Computed values

Task: estimate the r2SCAN meta-GGA result for LiBe3AlO5 in P63mc.
Answer: ΔHf -2.9 eV/atom

Q: What does r2SCAN meta-GGA give for Cs2CuScBr6 in Fm-3m?
A: The atomic volume is 31 Å3/atom.